Simulation summary

2H-YCuO2, (10-10) in-plane biaxial strain of -2.4%
functional: GW (G0W0@HSE06)
theoretical smallest direct gap: 4.217 eV

Ge3SeTe2 (Immm)
functional: PET-OMAD-S (machine-learned potential)
volume: 24 Å³ per atom

Sr2ZnO3 (P-3m1), at the lattice parameters of Ca2ZnO3
functional: DFT (PBEsol)
bulk modulus: 215 GPa

Nb5Ta4Co (P4/mmm)
functional: DFT (PBEsol)
volume: 17 Å³ per atom

C5H5Br5 (P21/c), at 8 GPa
functional: HSE06+D3(BJ)
theoretical smallest direct gap: 4.577 eV

Sn4GeS4Se (R3m)
functional: PET-OMat-S (machine-learned potential)
remark: without LO-TO splitting
highest zone-center phonon frequency: 246 cm⁻¹

Nb7Ni (R-3m), +1% uniaxial strain along [11-20]
functional: HSE06 hybrid DFT
theoretical band gap: 0.0 eV

Sn3Ge3Se2Te4 (Cm)
functional: rev-vdW-DF2
remark: doubtful
hole mass (harmonic mean over directions): 0.321 m_e

YScNb3C4 (Cm), (001) in-plane biaxial strain of -2.4%
functional: HSE06 hybrid DFT
theoretical band gap: 0.0 eV

Pd5ZnBi (P4/mmm)
functional: PET-MAD-S 1.6 (machine-learned potential)
lowest optical phonon at the zone centre (negative if imaginary): 81.37 cm⁻¹

KLiTlBi (R3m)
functional: PET-OMAD-S (machine-learned potential)
bulk modulus: 18 GPa

Ru3Pt (Imm2)
functional: HSE06 hybrid DFT
formation energy: 0.1 eV per atom

ordered Ge1.5Si1.5C2 (Imm2), sheared by +1.5% between the [010] and [100] axes
functional: r2SCAN meta-GGA
density of states within about 0.2 eV of the Fermi level: 0.115 states/eV per atom
energy relative to the unstrained cell: 0.756 meV/atom
shear stress: 1.261 GPa

LiHg2GaTe4 (I-4)
functional: r2SCAN meta-GGA
volume: 32 Å³ per atom

HfAl3C2N2 (C2/m), at the lattice parameters of HfMo3C2N2
functional: MS-PBEl
density of states within about 0.2 eV of the Fermi level: 0.216 states/eV per atom

K4NaLiB2P4 (Cm)
functional: r2SCAN+rVV10
volume: 25 Å³ per atom